MoN (P63/mmc), +1.5% uniaxial strain along [0001] by r2SCAN meta-GGA -> electronic DOS in a window of about ±0.2 eV centered on the Fermi energy 0.353 states/eV per atom, total energy per atom referenced to zero strain 4.714 meV/atom, uniaxial stress (tension positive) 10.06 GPa
TaZrN2 (Pmc21) by OFR2 -> electronic DOS in a window of about ±0.2 eV centered on the Fermi energy 0.335 states/eV per atom
BaAu3Ga2 (P6/mmm) by HSE06 hybrid DFT -> electronic DOS in a window of about ±0.2 eV centered on the Fermi energy 0.371 states/eV per atom, GH 11.69 GPa, Hill Young's modulus EH 33.12 GPa, stiffness matrix element C11 82.69 GPa, stiffness matrix element C12 52.92 GPa, stiffness matrix element C13 76.23 GPa
Sc6Sn2C (Fm-3m) by DFT-LDA -> electronic DOS in a window of about ±0.2 eV centered on the Fermi energy 0.954 states/eV per atom